First-principles data

Hf5Pd25Te8 (001) in I4/m by DFT (r2SCAN) -> r2SCAN-calculated energy of nondissociative adsorption of H2S -0.18 eV
MnPd3Cd2 (001) in P2/m by DFT (r2SCAN) -> r2SCAN-calculated energy of nondissociative adsorption of H2S -0.25 eV